SrLa4Te5 (I4/mmm, #139)
functional: DFT-PBEsol
density of states within about 0.2 eV of the Fermi level: 0.606 states/eV per atom
shear modulus (Hill average): 25.16 GPa
Young's modulus (Hill average): 65.64 GPa
elastic constant C11: 92.66 GPa
elastic constant C12: 67.33 GPa
elastic constant C13: 10.77 GPa

TiIrAu (100) (C2/m, #12), 17.4 Å thin film
functional: DFT-PBEsol
density of states within about 0.2 eV of the Fermi level: 0.801 states/eV per atom

ordered NiGe0.5Si0.5 (010) (Pmc2_1, #26), 16.9 Å thin film
functional: DFT-PBEsol
density of states within about 0.2 eV of the Fermi level: 0.427 states/eV per atom

ordered MgIn0.75Ga0.25 (110) (P4/mmm, #123), 11.3 Å thin film
functional: DFT-HSE06
remark: doubtful
density of states within about 0.2 eV of the Fermi level: 0.448 states/eV per atom

Bi2Pd (110) (Fm-3m, #225), 7.2 Å thin film
functional: DFT (LDA)
density of states within about 0.2 eV of the Fermi level: 0.450 states/eV per atom

AgCuSn (110) (F-43m, #216), 8.6 Å thin film
functional: DFT-r2SCAN
remark: doubtful
density of states within about 0.2 eV of the Fermi level: 0.298 states/eV per atom

Mg2Ir3Zn6, (100) film, approximately 9 Å thick, indexed in the ordered unit cell, with Ca on the outermost Mg sites
functional: DFT-PBEsol
density of states within about 0.2 eV of the Fermi level: 0.539 states/eV per atom

Ti2Mo3 (11-20) (R-3m, #166), 11.0 Å thin film
functional: DFT-r2SCAN
density of states within about 0.2 eV of the Fermi level: 1.003 states/eV per atom

In4Sn (101) (P4/nbm, #125), 9.2 Å thin film
functional: DFT-HSE06
density of states within about 0.2 eV of the Fermi level: 0.344 states/eV per atom

LaAg2Al2 (100) (I4/mmm, #139), 4.5 Å thin film
functional: r2SCAN+D4
density of states within about 0.2 eV of the Fermi level: 0.898 states/eV per atom

Sc6PtCu5 (010) (Cmmm, #65), 13.6 Å thin film
functional: r2SCAN+SOC
density of states within about 0.2 eV of the Fermi level: 0.737 states/eV per atom

TiNb2Mn3 (P4/mmm), (110) surface, 4.2 Å film
functional: DFT-r2SCAN
remark: doubtful
density of states within about 0.2 eV of the Fermi level: 0.950 states/eV per atom
spin polarisation near the Fermi level: -33.63 %
largest spin moment on one atom: 2.765 μB